Calculated properties

Crystal  Space group  System  Theory  Remark  Result
CH3CH(CH3)N adsorbed on Ni/Si-terminated NiSi(010) (axes b < a < c)  -  -  r2SCAN+rVV10//rev-vdW-DF2  the same calculation in rev-vdW-DF2 missed its lab check  ΔE$_f$ (vs. CH$_4$(g), NH$_3$(g), H$_2$(g)) 1.05 eV
a bilayer of α-In2Se3 (fourfold side down) on α-In2Se3 (fourfold side up) in AcBbA BcCaB stacking  -  at +4% biaxial strain, sites lettered from the bottom, anions in capitals  optB86b-vdW  not checked against measurements  computed band gap 0.4 eV
clean (10$\bar{1}$0)-oriented AlN surface  -  C atom (in C3H7O; bonded to 3 H and C; C-C 1.54 Å) of reacted iPrOH (split into C3H7O (on Al) and H (on N)), coverage 1.08 per nm²  r2SCAN ΔSCF on r2SCAN+rVV10 geometries  not checked against measurements; other products may be lower  core-level C 1s binding-energy shift (relative to C bonded to 3 H and C in gaseous iPrOH) -0.94 eV; initial-state part of the C 1s shift (relative to C bonded to 3 H and C in gaseous iPrOH) 0.82 eV; final-state (screening) part of the C 1s shift (relative to C bonded to 3 H and C in gaseous iPrOH) -1.76 eV
non-crystalline In–Ga–Zn oxide with [In]:[Ga]:[Zn] = 1:3:6  -  Zn atom (neighbours O at 1.89, 2.07 and 2.10 Å; nearest metal Ga at 2.79 Å; 1.72 Å from the defect) at an O vacancy (charge +1; the missing O was bonded to 1 Ga and 2 Zn; nearest metals Zn at 1.7 Å, Ga at 1.7 Å, Zn at 2.3 Å, Zn at 2.6 Å and Ga at 3.3 Å)  DFT (r2SCAN)  not checked against measurements; a learned potential made the glass; the isotropic part lacks core polarization; this form is never the stable one in HSE06  isotropic HFCC of ⁶⁷Zn 199 MHz; ⁶⁷Zn HFC tensor principal value of least magnitude 189 MHz; intermediate-magnitude ⁶⁷Zn A-tensor principal component 193 MHz; largest-magnitude principal component of the zinc-67 hyperfine interaction 216 MHz
As$_2$NbNi  Pnma  r2SCAN structure, axes b < a < c  PBEsol + Boltzmann transport with a constant mean free path  the same calculation in r2SCAN missed its lab check  ordinary Hall coefficient R$_0$ at 295 K in a weak field parallel to a (negative for electron-like carriers) 7.33 ×10⁻¹⁰ m³/C; initial slope dρ_H/dB of the ordinary Hall resistivity for B ∥ b at 295 K (negative if electron-like) 1.71 ×10⁻¹⁰ m³/C; ordinary part of the weak-field Hall coefficient at 295 K for H//c (R$_H$ < 0 if electron-like) -1.05 ×10⁻¹⁰ m³/C; orientationally averaged weak-field ordinary Hall coefficient at 295 K 2.66 ×10⁻¹⁰ m³/C
SiH$_2$I$_2$ adsorption complex on OH-covered amorphous InGaZnO$_4$, with 6.9 OH groups/nm²  -  coverage 0.86 per nm², intact  r2SCAN+rVV10  one small patch, and a learned potential made the glass; the surface is metastable, as it has a lower form; at best metastable, as a reacted form is lower in r2SCAN+rVV10  E$_{def}$(surface) 0.31 eV; E$_{def}$(adsorbate) 0.98 eV; interaction term of the adsorption energy, with adsorbate and surface in their deformed geometries -2.20 eV; nonlocal vdW term of the adsorption energy -0.35 eV; adsorption-induced change in zero-point energy 0.03 eV; highest harmonic ν̃ of the adsorbate 2275 cm^-1
Hf(OiPr)4 adsorbed on W(110), with half a layer of O in threefold hollows (2×1)  -  coverage 0.59 per nm², intact  rev-vdW-DF2  not checked against measurements; counts from the monomer, though the vapour can be largely dimers  adsorption energy (negative if bound) -2.49 eV
interstitial hydrogen near the interface of a HfO$_2$/SiO$_2$ stack on Si$_{0.5}$Ge$_{0.5}$(001) strained to the Si lattice  -  0.3 Å into the Si0.5Ge0.5 from interface 1, the upper (001) face of Si0.5Ge0.5 against SiO2, bonded to 1 Ge + 1 Si at charge +1, bonded to 1 Si at charge -1  DFT (r2SCAN)  one site in one model; a lower state of another sort isn't counted; the same calculation in HSE06 missed its lab check  effective U for charge state 0 -0.16 eV
the gas-phase dissociative electron attachment e⁻ + NHtBu → (CH3)2CNH + CH3⁻  -  parent molecule: tert-butylaminyl radical  CCSD(T)//ωB97X-D3(BJ)  not checked against measurements  thermochemical threshold at 0 K 0.53 eV
a-C:H with 36 at.% H (modeled as C$_{96}$H$_{54}$)  -  one Ar atom  PBE0-D3(BJ) on r2SCAN+rVV10 geometries  not checked against measurements; the glass is a bond-switching model  median E$_a$ for permeation (highest transition state on the easiest route through the glass vs. the free gas, n = 5 cells) 2.07 eV; activation energy for diffusion, from the most stable site to the top of the easiest path through the glass (median of 5 cells) 1.97 eV
mono-Br-terminated Si(111), one Br per top-layer Si  -  etch step (*Si)2SiBr2 → the surface without it + SiBr2(g) (SiBr2 leaving; once the site has reacted with 1 HBr), 1.15 nm² cell  rev-vdW-DF2//r2SCAN+rVV10  r2SCAN+rVV10 missed its lab check on desorption; includes the strain of a crowded layer; other bonds change too  reaction energy to the separated products 0.40 eV; E$_{des}$(product) 0.44 eV
GeSi  F$\bar{4}$3m  struck Ge lattice atom, bonded to 4 Si, 144-atom cell at 0 K, kicked about 3° off [110], 33° from pointing at a bonded neighbour, on a line that passes 0.2 Å from the Ge atom 3.9 Å ahead, one trajectory after a recoil of 27.1 eV  r2SCAN molecular dynamics  -  PKA displacement at t = 58.26 fs 2.89 Å; PKA displacement at t = 88.98 fs 3.39 Å; PKA displacement at t = 132.22 fs 3.95 Å
Ir(211) slab with adsorbed atomic F  -  -  optB88-vdW//rev-vdW-DF2  the same calculation in rev-vdW-DF2 missed its lab check on binding energies  harmonic Gibbs free energy of adsorption at 10 Pa and 200 °C -3.21 eV; harmonic Gibbs free energy of adsorption at 10 Pa and 300 °C -3.01 eV; harmonic Gibbs free energy of adsorption at 10 Pa and 400 °C -2.80 eV
Rh atom inserted into amorphous TaB$_2$  -  relaxed from the largest voids, mean over sites  PBEsol on r2SCAN geometries  the same calculation in r2SCAN missed its lab check; a learned potential made the glass; other atoms move most in some hops; single hops understate the barrier to diffusion  minimum migration energy for one hop 1.92 eV; solution energy at the transition state of the lowest-barrier hop (bulk Rh reference) 1.56 eV
Ca4Ti3O10  P21/c  -  r2SCAN+rVV10 with PBEsol's Born charges and ε∞  this method missed its lab check; the Ruddlesden-Popper cell can't hold tilts that may lower it  static relative permittivity (at 0 K) 122
As$_4$Ta$_5$  I4/m  r2SCAN structure  r2SCAN + SOC  -  mean Fermi velocity v$_F$ 3.73 ×10⁵ m/s